Computed values

Task: estimate the DFT-PBEsol result for Ag2 S2 Si1 Te2 Zn1 [#5].
Answer: electron band mass 0.12 mₑ

Task: estimate the optB88-vdW result for Au1 Br2 Cs1 [#129].
Answer: electron band mass 0.20 mₑ

Q: What does r2SCAN+SOC give for C4H7I2NTe2 [#9] (remark: doubtful)?
A: The electron band mass is 3.41 mₑ.

Task: estimate the HSE06+D3 result for CS2 [Pnma].
Answer: electron band mass 1.54 mₑ